Simulation summary

* Cs<sub>3</sub>Bi<sub>2</sub>Ta<sub>3</sub>O<sub>12</sub> (C2/m): r2SCAN volume 20 Å³/atom
* BiHf<sub>17</sub>Sn<sub>6</sub>O<sub>48</sub> (C2): r2SCAN volume 12 Å³/atom
* rock-salt CaSe (Fm-3m): r2SCAN+rVV10 volume 26 Å³/atom
* MoGaAl (Fdd2): HSE06 volume 15 Å³/atom
* RbTi<sub>4</sub>N<sub>5</sub> (R-3m): r2SCAN volume 11 Å³/atom
* Ta<sub>2</sub>Mo<sub>2</sub>O<sub>11</sub> (C2/m): r2SCAN+rVV10 volume 13 Å³/atom
* NaLa₂Sb₂TeSeI (P4/nmm, no. 129): r2SCAN+rVV10 volume 30 Å³/atom
* PbBiAl2O5F (P42/m): r2SCAN volume 13 Å³/atom
* CsTi<sub>9</sub>AlSn<sub>2</sub>Bi<sub>4</sub> (P-6m2): r2SCAN+rVV10 volume 24 Å³/atom
* Y2AlN3 (Pnma): r2SCAN volume 13 Å³/atom
* YAl<sub>2</sub> (yttrium dialuminide) (Cmmm): r2SCAN volume 21 Å³/atom
* Na<sub>3</sub>Ca<sub>2</sub>NbO<sub>6</sub> (Fddd): r2SCAN volume 13 Å³/atom
* ThAsS (P4/nmm): r2SCAN volume 23 Å³/atom
* Sr<sub>4</sub>CdSn<sub>11</sub>O<sub>16</sub> (P1): r2SCAN volume 18 Å³/atom
* ScPd2Sb (Fm-3m): r2SCAN volume 18 Å³/atom
* FeSi<sub>22</sub>O<sub>44</sub>(AsO<sub>4</sub>) (P1): r2SCAN volume 13 Å³/atom